Calculated properties

HSE06 run on KHSe3 in P-1 finished: calculated monolayer bandgap Eg = 2.36 eV
HSE06 run on HoTmGeBr2 in P3m1 (remark: 4f levels left out) finished: calculated monolayer bandgap Eg = 0.54 eV
HSE06 run on Cu2ZrTe3 in P21/m finished: calculated monolayer bandgap Eg = 0.50 eV
HSE06 run on SrHPO3·H2O in P21/c finished: calculated monolayer bandgap Eg = 7.31 eV
HSE06 run on MgNiCo5O12 in P1 finished: calculated monolayer bandgap Eg = 2.52 eV
HSE06 run on AuGaTe2 in Ibam finished: calculated monolayer bandgap Eg = 1.84 eV
HSE06 run on PtS2 in P-3m1 finished: calculated monolayer bandgap Eg = 2.70 eV
HSE06 run on ZnMoF6 in C2/m finished: calculated monolayer bandgap Eg = 2.28 eV
HSE06 run on LiAuI4 in P21/c finished: calculated monolayer bandgap Eg = 1.67 eV
HSE06 run on ZrSnF6 in P2/c finished: calculated monolayer bandgap Eg = 6.04 eV
HSE06 run on CrGeS3 in P21/m finished: calculated monolayer bandgap Eg = 0.56 eV
HSE06 run on CuAsS2 in Pnma finished: calculated monolayer bandgap Eg = 0.96 eV
HSE06 run on C18H12F4MnN2O6 in P-1 finished: calculated monolayer bandgap Eg = 2.39 eV
HSE06 run on GdPSe3S in P-1 finished: calculated monolayer bandgap Eg = 2.68 eV
HSE06 run on Cd3MnCl8 in R-3m finished: calculated monolayer bandgap Eg = 4.77 eV
r²SCAN+rVV10 run on HoBiI6 in C2 (remark: 4f levels left out) finished: calculated monolayer bandgap Eg = 3.43 eV, calculated smallest direct gap of the isolated layer = 3.45 eV